First-principles data

formula & space group & theory & bulk modulus [GPa] \\
\hline
orthorhombic BaNi$_{2}$P$_{4}$ & Immm, orthorhombic & r2SCAN & 107 \\